First-principles data

## orthorhombic SmNi4Si (space group Cmmm, orthorhombic)
r²SCAN results
states at the Fermi level per eV per atom of its element (Sm 5d): 0.50
states at the Fermi level per eV per atom of its element (Ni 3d): 0.56
states at the Fermi level per eV per atom of its element (Si 3p): 0.37

## Sr$_{3}$CaMnTi$_{3}$O$_{12}$ (space group Pma2, No. 28)
HSE results
sizes of the largest moments within atomic spheres (Mn): 2.59 μB

## Ba3InO (space group Pm-3m)
r2SCAN+rVV10 results
unscreened plasma energy of free electrons: 2.84 eV
lowest plasmon: 6.22 eV
sunlight absorbed by an opaque piece: 58 %
daylight through a 10 nm film: 47 %
mean interband ε2 from 800 to 2500 nm: 10

## Ca2CdNpO6 (space group R3)
r2SCAN+U results
electrons per atom (filled shells, Cd 4d): 9.9
band centre from the valence band top (filled shells, Cd 4d): -6.33 eV
electrons per atom (filled shells, Np 6d): 1.7
band centre from the valence band top (filled shells, Np 6d): -3.01 eV
electrons per atom (filled shells, Np 5f): 3.5
band centre from the valence band top (filled shells, Np 5f): -1.24 eV